Calculated properties

1. amorphous In-Zn oxide (In:Zn = 1:5), Zn atom (neighbours O at 2.00, 2.02 and 2.08 Å; H at 1.67 Å; nearest metal Zn at 2.58 Å; 1.67 Å from the defect) at an O vacancy holding one H (charge -1; as H on metal; the missing O was bonded to 4 Zn; nearest metals Zn at 1.7 Å, Zn at 1.8 Å, Zn at 1.9 Å, Zn at 2.1 Å and Zn at 3.2 Å): LAK on r2SCAN geometries (remark: such values missed their lab check; a learned potential made the glass; it may ionize in a larger cell; metals trap two of the electrons, and in HSE06 such forms are almost never as stable as charge +1) ⁶⁷Zn C_Q -9.4 MHz, asymmetry parameter η of the electric field gradient tensor 0.47
2. clean β-Ga₂O₃(010) slab, Cl atom (bonded to 2 Ga of the surface) of reacted HfCl4 (split into Cl3Hf (on Ga and O) and Cl (on Ga)), coverage 0.73 per nm²: PBEsol ΔSCF on r2SCAN+rVV10 geometries (remark: its lab check passed, but had no case like this; the surface is metastable, as it has a lower form; other products may be lower) Cl 2p3/2 binding energy (referenced to the vacuum level of the adsorbate-free surface, calibrated to one measured line) 205.62 eV
3. interfacial In dangling bond backed by two P and one O, with F added, in HfO₂ on In-terminated InP(001), 1.0 Å into the InP from interface 2, the lower cation-terminated (001) face of InP against HfO2: TASK (remark: one site in one model; a lower structure may be missing; the passivant doesn't stay bonded at the defect; the defect moves or rebonds away from this site; its depth differs with its charge; the same calculation in HSE06 missed its lab check) (+2/0) charge transition level above the VBM of InP 0.50 eV
4. protonolysis reaction Ta(CH₃)₃Cl₂(g) + CH₃OH(g) → Ta(CH₃O)(CH₃)₂Cl₂(g) + CH₄(g): transition-state theory with Eckart tunneling on ωB97M-V//ωB97X-D3(BJ) (remark: this method missed its lab check on rates) log10 of the reaction efficiency k/k_coll at 100 °C in the high-pressure limit -9.8, log10 of the reaction efficiency k/k_coll at 200 °C in the high-pressure limit -8.9, log10 of the reaction efficiency k/k_coll at 300 °C in the high-pressure limit -8.3, log10 of the reaction efficiency k/k_coll at 400 °C in the high-pressure limit -7.9
5. Ru₂Al₃ in I4/mmm, tetragonal, vacancy-mediated Ni diffusion, on Ru's site, paired with a vacancy of Ru: DFT-r2SCAN (remark: this method missed its lab check; an upper bound) activation energy of diffusion at a fixed vacancy concentration 3.11 eV
6. (2×1) Si₀.₅Ge₀.₅(100) with one hydrogen atom chemisorbed on each atom of the surface dimers, etch step (*Ge)(*Si)GeF2 + HF(g) → (*Si)GeF3 + *GeH (HF breaking the Ge-Ge back bond; once the site has reacted with 1 HF), at the Ge that starts bonded to F at 1.75, F at 1.77, Si at 2.39 and Ge at 2.43 Å, whose 2.43 Å bond breaks, 1.22 nm² cell: r2SCAN+rVV10 (remark: one random arrangement of the alloy) zero-point energy term ΔZPE in the reaction barrier from the adsorbed state -0.15 eV, ZPE correction to the transition-state energy relative to the separated reactants -0.08 eV, zero-point energy correction to the adsorption energy prior to reaction 0.08 eV, zero-point energy correction to the reaction energy relative to the separated reactants 0.01 eV
7. a-InGaZnO₄ with 6.9 surface OH sites per nm², band of the Zn-C stretch of CH2 bonded to C and Zn (mixed with the Ga-O stretch of O bonded to Ga, In and Zn; one mode per cell) at the reacting site after the step O-H* + ZnEt2 → O-ZnEt* + C2H6, 1.2 nm² cell: r2SCAN+rVV10 (remark: one small patch, and a learned potential made the glass; noisy force constants; the product may have lower forms) longitudinal interatomic force constant (Cartesian IFC) of the bond 11.8 eV/Å², weight of the assigned motion in the band 48 %
8. decomposition of adsorbed CC(O)CHCO to adsorbed OCCHCO and adsorbed atomic carbon on the Rh(100) surface: harmonic transition-state theory on RPBE//rev-vdW-DF2 decadic logarithm of the forward rate coefficient in s⁻¹ at 200 °C 4.5, decadic logarithm of the forward rate coefficient in s⁻¹ at 300 °C 6.1, decadic logarithm of the forward rate coefficient in s⁻¹ at 400 °C 7.3, log10(k_rev/s⁻¹) at 300 °C, per site at unit coverages 1.2
9. nonpolar orthorhombic Pbcn polymorph of HfO₂ at an Be cation fraction of 3.12% and a compensating O-vacancy site fraction of 1.56%, clamped to the polar phase's (001) plane at 0% biaxial strain, in its own lowest orientation, one quasi-random Hf31BeO63 cell: HSE06 on r2SCAN+rVV10 geometries (remark: not checked against measurements) ΔE relative to the polar Pca2_1 film 14.5 meV per formula unit
10. α-cristobalite SiO₂(101) with a single-silanol density of 4.9 nm⁻², band of the rock of CH3 bonded to C (the 3rd highest in wavenumber of 3 such; one mode per cell) at the reacting site after the step O-H* + Mo(NtBu)2(NMe2)2 → O-Mo(NtBu)2(NMe2)* + HNMe2, 1.6 nm² cell: DFT-PBEsol (remark: such values missed their lab check in r2SCAN+rVV10; the product may have lower forms; less sure, as it couples to atoms that were held) band position (harmonic approximation) 553 cm⁻¹
11. Ge(110) with one H on each top Ge atom, etch step (*Ge)(*GeH)GeCl2 + Cl(g) → (*GeH)GeCl3 + *Ge• (Cl• breaking the Ge-Ge back bond; once the site has reacted with 1 HCl), 1.36 nm² cell: r2SCAN+rVV10 (remark: not checked against measurements; without the halogen atom's spin-orbit coupling) ΔE from the separated reactants to the product -2.69 eV
12. Br-adsorbed Mo(100) (θ = 2.5 Br/nm², initially adsorbate-free surface), 0.79 nm² cell: r2SCAN+rVV10 (remark: r2SCAN+rVV10's magnetism here may be an artefact) number of back bonds broken in the simulation cell 0
13. hydrolysis of the Si-P bond of SiF₃-PH₂ (a cluster model of phosphorus-doped silicon) in aqueous solution, 3 further explicit waters, in pure water, associative path: ωB97M-V/C-PCM//B3LYP-D4 (remark: this method missed its lab check) free-energy difference at 25 °C (first intermediate, an adduct, minus separated reactants) 19.8 kJ/mol, free energy of intermediate 2 (an adduct) with respect to the isolated reactants at 25 °C 26.5 kJ/mol, ΔG(TS3, 2 H transfers) vs. separated reactants at 25 °C 51.5 kJ/mol, ΔG(INT3, adduct) vs. separated reactants at 25 °C 13.0 kJ/mol, free energy ΔG of the fourth reaction intermediate referenced to infinitely separated reactants (adduct, 25 °C) -30.8 kJ/mol, ΔG_TS5 vs. separate reactants (Si-P breaking, H transfer, 25 °C) -22.0 kJ/mol
14. amorphous In-Ga oxide (In:Ga = 1:1), O atom (bonded to 2 In and 2 Ga; 2.65 Å from the defect) at interstitial H (charge +1; as a hydroxyl; nearest metals In at 2.5 Å, Ga at 2.5 Å, Ga at 2.7 Å, Ga at 3.1 Å and Ga at 3.1 Å): HSE06 on r2SCAN geometries (remark: such values missed their lab check; a learned potential made the glass; includes a lasting rearrangement of the glass; the sign means little, as η is near 1) C_Q(¹⁷O) -2.99 MHz
15. sulfur diffusion in the Ru lattice: RPBE (remark: the same calculation in r2SCAN missed its lab check) energy of substitutional S above the most favourable S configuration there 0.00 eV, energy of the S_Ru–V_Ru pair relative to the most stable S state there 1.69 eV, energy of the S interstitial/interstitialcy relative to the lowest-energy S configuration there 1.90 eV
16. additional O atom in a-Hf₄₁Si₁₁N₄₈, mean over cells, no tunneling: r2SCAN + harmonic transition-state theory (remark: not checked against measurements; an unconverged hop may be higher; the glass itself settled at a saddle, which makes this unsure; a most stable site has a host atom moved to another place, and a lower one may have been missed; for H in metallic glasses such barriers are mostly above the measured ones; a learned potential made the glass; may be off by several orders of magnitude) log10 of the diffusion coefficient in m²/s at 25 °C -54.9, log10 of the diffusion coefficient in m²/s at 100 °C -45.1, log10 of the diffusion coefficient in m²/s at 400 °C -27.9